Within r²SCAN, orthorhombic AlCo2IrTi2 in Amm2 is found to have a density of states within about 0.2 eV of the Fermi level of 0.646 states/eV per atom.

Within GGA-PBE, Ba2PbTiO6 in P4/mmm (remark: doubtful) is found to have a density of states within about 0.2 eV of the Fermi level of 0.039 states/eV per atom.

A 2D sheet of CuFeO4 was studied in GGA-PBEsol, where its density of states within about 0.2 eV of the Fermi level equals 0.345 states/eV per atom, its spin polarisation near the Fermi level equals 15.63 % and its largest spin moment on one atom equals 2.096 μB.

cubic AlRuMnTa in F-43m (-1.5% (001) biaxial strain, out-of-plane dimension fixed) was studied in GGA-PBE, where its density of states within about 0.2 eV of the Fermi level equals 0.818 states/eV per atom, its mean Fermi velocity equals 2.206 10⁵ m/s, its spin polarisation near the Fermi level equals -85.08 %, its largest spin moment on one atom equals 0.911 μB, its energy relative to the unstrained cell equals 11.03 meV/atom and its mean in-plane stress, positive in tension equals -8.508 GPa.

Within GGA-PBE, orthorhombic NiSi in Pnma (under 4 GPa) is found to have a density of states within about 0.2 eV of the Fermi level of 0.234 states/eV per atom.

orthorhombic TaSiCSn in Pmm2 (under 2.5 GPa) was studied in r²SCAN, where its density of states within about 0.2 eV of the Fermi level equals 0.517 states/eV per atom and its mean Fermi velocity equals 3.929 10⁵ m/s.

CuSnO2 in P4mm (+4.5% uniaxial strain along [001], other dimensions held) was studied in LDA, where its density of states within about 0.2 eV of the Fermi level equals 0.429 states/eV per atom and its mean Fermi velocity equals 3.247 10⁵ m/s.

SnGe in R3m (+3% biaxial strain in the (0001) plane) was studied in r²SCAN, where its density of states within about 0.2 eV of the Fermi level equals 0.139 states/eV per atom.

Within RPBE, Mn6GeSi in P4/mmm (on the lattice of Ru6GeSi) is found to have a density of states within about 0.2 eV of the Fermi level of 0.875 states/eV per atom, a spin polarisation near the Fermi level of -40.50 % and a largest spin moment on one atom of 3.109 μB.

La2PtSnO6 in R-3 was studied in PW91, where its density of states within about 0.2 eV of the Fermi level equals 0.430 states/eV per atom.

Within GGA-PBEsol, orthorhombic GaInNSb in Pmm2 is found to have a density of states within about 0.2 eV of the Fermi level of 0.282 states/eV per atom and a mean Fermi velocity of 7.526 10⁵ m/s.

Within GGA-PBE, rhombohedral Mo6W in R-3 is found to have a density of states within about 0.2 eV of the Fermi level of 0.611 states/eV per atom.

Within r2SCAN+rVV10, monoclinic ordered PdVGe0.5Si1.5 in Pm (remark: doubtful) is found to have a density of states within about 0.2 eV of the Fermi level of 0.289 states/eV per atom.

orthorhombic AgMg6Sb in Amm2 was studied in GGA-PBEsol, where its density of states within about 0.2 eV of the Fermi level equals 0.371 states/eV per atom.

orthorhombic Pb4C3Ge in Amm2 (-3% (010) biaxial strain, out-of-plane dimension fixed) was studied in rev-vdW-DF2, where its density of states within about 0.2 eV of the Fermi level equals 0.176 states/eV per atom, its energy relative to the unstrained cell equals 19.33 meV/atom and its mean in-plane stress, positive in tension equals -4.816 GPa.

rock-salt InN in Fm-3m (under biaxial strain of -0.75% in the (001) plane) was studied in GGA-PBEsol (remark: doubtful), where its density of states within about 0.2 eV of the Fermi level equals 0.018 states/eV per atom.

Within LDA, trigonal V2Sn2Te5 in P-3m1 is found to have a density of states within about 0.2 eV of the Fermi level of 0.812 states/eV per atom, a spin polarisation near the Fermi level of 92.83 % and a largest spin moment on one atom of 2.648 μB.

Within MS2, hexagonal ordered W0.5Mo0.5N in P-6m2 is found to have a density of states within about 0.2 eV of the Fermi level of 0.534 states/eV per atom and a mean Fermi velocity of 6.251 10⁵ m/s.

Within LDA (VWN), trigonal MoTiN2 in P3m1 is found to have a density of states within about 0.2 eV of the Fermi level of 0.441 states/eV per atom and a mean Fermi velocity of 2.410 10⁵ m/s.

Within GGA-PBE, orthorhombic CoRhFe2 in Cmcm (under biaxial strain of -1.5% in the (001) plane) is found to have a density of states within about 0.2 eV of the Fermi level of 0.905 states/eV per atom, a spin polarisation near the Fermi level of -73.06 %, a largest spin moment on one atom of 2.934 μB and a mean in-plane stress, positive in tension of -5.693 GPa.

Within r²SCAN, tetragonal Ni3PtSi4 in P4/mmm is found to have a density of states within about 0.2 eV of the Fermi level of 0.253 states/eV per atom.

Within GGA-PBE, TiGeSi in Fdd2 (+0.5% uniaxial strain along [010]) is found to have a density of states within about 0.2 eV of the Fermi level of 0.364 states/eV per atom.

Within SCAN, monoclinic PdNiSi2 in P2_1/m (in the PtPdSi2 lattice) is found to have a density of states within about 0.2 eV of the Fermi level of 0.319 states/eV per atom.

hexagonal MoNbN2 in P-6m2 was studied in rev-vdW-DF2, where its density of states within about 0.2 eV of the Fermi level equals 0.401 states/eV per atom.